Computed values

We ran r²SCAN on LiSiB6 (Cmce, orthorhombic) and found that its bulk modulus is 169 GPa. We ran r²SCAN on La2OSeF2 (P63/m, hexagonal) and found that its bulk modulus is 81 GPa. When ErCoGa (Pnma) is calculated with r²SCAN, the bulk modulus is 85 GPa. When Ga3CaBa (Cmcm, orthorhombic) is calculated with r²SCAN, the bulk modulus is 41 GPa. When InZnYCa (F-43m, cubic) is calculated with r²SCAN, the bulk modulus is 51 GPa. We ran r²SCAN+rVV10 on Y3C (Immm) and found that its bulk modulus is 59 GPa. When SrNbP (P4/nmm) is calculated with r²SCAN+rVV10, the bulk modulus is 47 GPa. We ran r²SCAN on Cu4S2Cl5 (P-1, triclinic) and found that its bulk modulus is 25 GPa. We ran r²SCAN on Sr2IrO3 (Immm) and found that its bulk modulus is 121 GPa. When ZnHg2S3 (P3m1, trigonal) is calculated with r²SCAN, the bulk modulus is 63 GPa. When CuHf2P (P21/m, monoclinic) is calculated with r²SCAN, the bulk modulus is 166 GPa. We ran r²SCAN on Ca2Ir12Si7 (P-6) and found that its bulk modulus is 237 GPa. We ran r²SCAN on Sc8CTe4Se3 (R-3m, rhombohedral) and found that its bulk modulus is 80 GPa. We ran r²SCAN+rVV10 on Zr6FeCl14 (Cmce, orthorhombic) and found that its bulk modulus is 25 GPa. We ran r²SCAN on AlGa3PtNi3 (R3, rhombohedral) and found that its bulk modulus is 172 GPa. When Y4SbAsSe2 (P2/m, monoclinic) is calculated with r²SCAN+rVV10, the bulk modulus is 78 GPa. We ran r²SCAN+U on Mn3La2CaO9 (P-3c1, trigonal) and found that its bulk modulus is 181 GPa. When KVO2(SO4)·3H2O (P21, monoclinic) is calculated with r²SCAN, the bulk modulus is 35 GPa. When In3Zr2Mg (Cmmm, orthorhombic) is calculated with r²SCAN, the bulk modulus is 87 GPa. When Cu8K3Te2S4 (C2/m, monoclinic) is calculated with r²SCAN, the bulk modulus is 43 GPa. When paraelectric hexagonal GaYO3 is calculated with r²SCAN, the bulk modulus is 180 GPa. We ran r²SCAN on Ti6Pt7Al16 (Fm-3m) and found that its bulk modulus is 153 GPa. When SnZn2Se4 (P-42m, tetragonal) is calculated with r²SCAN+rVV10, the bulk modulus is 46 GPa. When CuRh4La2Sb3 (P-4m2, tetragonal) is calculated with r²SCAN, the bulk modulus is 129 GPa.